When In5PBi2Sb2 (R3m) is calculated with MACE-MPA-0 (machine-learned potential), the C44 is 10.94 GPa, the Poisson's ratio νH in the Hill approximation is 0.353, the aggregate compressional wave velocity VP is 3.106 km s⁻¹, the transverse elastic wave velocity in the polycrystal is 1.481 km s⁻¹ and the θD^el is 151.3 K.
We ran PET-OMAD-S (machine-learned potential) on LaCuAl6 (P4/mmm) and found that its C44 is 33.83 GPa, its Poisson's ratio νH in the Hill approximation is 0.309, its aggregate compressional wave velocity VP is 5.371 km s⁻¹, its transverse elastic wave velocity in the polycrystal is 2.822 km s⁻¹ and its θD^el is 353.8 K.
When K5H4F (R-3m) is calculated with SevenNet-0 (machine-learned potential), the C44 is 11.23 GPa, the Poisson's ratio νH in the Hill approximation is 0.287, the aggregate compressional wave velocity VP is 4.649 km s⁻¹, the transverse elastic wave velocity in the polycrystal is 2.542 km s⁻¹ and the θD^el is 299.9 K.
We ran SevenNet-l3i5 (machine-learned potential) on Pt₂ZrLaGe₂ (No. 164) and found that its C44 is 28.21 GPa, its Poisson's ratio νH in the Hill approximation is 0.378, its aggregate compressional wave velocity VP is 3.882 km s⁻¹, its transverse elastic wave velocity in the polycrystal is 1.721 km s⁻¹ and its θD^el is 211.5 K.
We ran EAM (force field) on MgTi2Au3 (P4/mmm) (remark: doubtful: it relaxed to a cell whose proportions differ from the given one's by over 8%) and found that its C44 is 37.37 GPa, its Poisson's ratio νH in the Hill approximation is 0.386, its aggregate compressional wave velocity VP is 3.498 km s⁻¹, its transverse elastic wave velocity in the polycrystal is 1.509 km s⁻¹ and its θD^el is 192.7 K.
We ran MACE-MPA-0 (machine-learned potential) on Cr₃V₂ (No. 139) and found that its C44 is 69.40 GPa, its Poisson's ratio νH in the Hill approximation is 0.324, its aggregate compressional wave velocity VP is 7.331 km s⁻¹, its transverse elastic wave velocity in the polycrystal is 3.740 km s⁻¹ and its θD^el is 539.3 K.
We ran SevenNet-0 (machine-learned potential) on LiCuSc2Te4 (I-42m) and found that its C44 is 11.71 GPa, its Poisson's ratio νH in the Hill approximation is 0.390, its aggregate compressional wave velocity VP is 3.299 km s⁻¹, its transverse elastic wave velocity in the polycrystal is 1.403 km s⁻¹ and its θD^el is 147.5 K.
When Li₂CsSeCl (No. 107) is calculated with PET-OMAD-S (machine-learned potential), the C44 is 8.29 GPa, the Poisson's ratio νH in the Hill approximation is 0.214, the aggregate compressional wave velocity VP is 3.194 km s⁻¹, the transverse elastic wave velocity in the polycrystal is 1.927 km s⁻¹ and the θD^el is 217.2 K.